rev-vdW-DF2 run on reaction cod* → cyclo[CH2CH2CHCHCH2CHCHCH]* + H* on Al/Ir-terminated IrAl(110), cod: 1,5-cyclooctadiene finished: TS C···H distance (bond cleavage) = 1.64 Å, rigid-slab imaginary frequency at the first-order saddle point, given as a positive number = 906 cm⁻¹, Bader charge on the adsorbate in the transition state (net) = -0.62 e, zero-point vibrational energy correction to the forward reaction barrier = -0.20 eV